First-principles data

compound  symmetry  case  method  theoretical energy gap [eV]
Ba8La  I4/mmm  -  HSE06  0.0
Ba2Se3  P-1  (010) surface, 14.7 Å film  HSE06  2.3